{"compound": "BaPbPI", "space_group": "Pmm2, #25", "system": "on the lattice of BaPbAsI", "method": "GGA-PBE", "average nearest-neighbor distance ⟨dNN⟩ [Å]": 3.029, "average nearest-neighbor distance at the 4-coordinate P site [Å]": 2.972}
{"compound": "NbWTe₄", "system": "2D slab, +3% uniaxial strain along a shortest lattice vector, other dimensions held", "method": "PET-OMat-S (machine-learned potential)", "strain energy [meV per atom]": 5.749, "2D uniaxial stress σ (positive in tension) [N/m]": 1.594}